First-principles data

Q: What does EV93 give for the (11-20) surface of LiRaFeF6 [P312] (8.0 Å film)?
A: The total magnetic moment per atom is 0.56 Bohr magnetons per atom.